With DFT-LDA, we obtain for monoclinic ordered Ga₀.₇₅Al₀.₂₅N(010) surface (Cm) (7.9 Å thick layer) (remark: doubtful: it includes the strain energy of another functional's geometry) a surface energy of 2.16 J/m2.
Calculations on trigonal PdTeSe(112̄0) surface (P3m1) (5.9 Å thick layer) with GGA-PBEsol yield a surface energy of 0.73 J/m2.
Calculations on the (0001) surface of D019 MgCd3 (P63/mmc) (5.1 Å film) with PET-OMat-S (machine-learned potential) yield a surface energy of 0.38 J/m2.
Calculations on tetragonal FeCoNi₂(110) surface (P4mm) (5.2 Å thick layer) with PET-OMat-S (machine-learned potential) yield a surface energy of 2.47 J/m2.